{"formula": "In2TiCl6", "sg": "C2/m", "xc": "HISS", "theoretical band gap [eV]": 2.2}
{"formula": "CuIrRuW", "sg": "Pmmm", "xc": "r2SCAN meta-GGA", "volume [Å³/atom]": 14}